r2SCAN+rVV10 run on Eu3GaP3 (No. 64) finished: colour CIELAB (L*) = 62, colour CIELAB (a*) = 0.00, colour CIELAB (b*) = -2, colour CIELAB (C*) = 2
r2SCAN meta-GGA run on Sr2CoScPO3 (No. 129) finished: bulk modulus = 106 GPa
r2SCAN meta-GGA run on TaW3Mo8 (No. 71) finished: unscreened plasma energy of free electrons = 7.25 eV, lowest plasmon = 10.85 eV, plasmonic quality −ε1/ε2 at 633 nm = 0.02, sunlight absorbed by an opaque piece = 35 %, daylight through a 10 nm film = 16 %, width of hyperbolic range = 0.00 eV
r2SCAN+rVV10 shifted to the HSE06 gap run on LaPS4 (No. 11) finished: refractive index at 589 nm (at 6° from c) = 2.32, refractive index at 589 nm (along b) = 2.40, refractive index at 589 nm (nearly perpendicular to the bc plane) = 2.48
r2SCAN meta-GGA run on Sc5Ni4Ga (P4/mmm) finished: electrons per atom (filled shells, Ga 4p) = 2.5, band centre from the Fermi level (filled shells, Ga 4p) = -2.51 eV
HSE06 hybrid DFT run on Ba2ReF8 (No. 12) finished: calculated least direct gap = 4.05 eV
r2SCAN meta-GGA run on V2Rh3 (No. 71) finished: states at the Fermi level per eV per atom of its element (V 3d) = 1.35, states at the Fermi level per eV per atom of its element (Rh 4d) = 0.51
r2SCAN meta-GGA run on Ca2MgGe2 (No. 127) finished: site moments (Ca) = 0.04 μB, site moments (Mg) = 0.04 μB